Simulation summary

DFT-HSE06 run on Ba₂ScPaO₆ (R3̄) finished: theoretical bandgap = 5.41 eV
DFT-r2SCAN run on KNaPb2O3 (R32) finished: theoretical bandgap = 2.65 eV
G0W0 with spin-orbit coupling run on LiBeP (P4/nmm) finished: theoretical bandgap = 2.17 eV
DFT-HSE06 run on Fr₄CdP₂ (R3̄m) finished: theoretical bandgap = 0.90 eV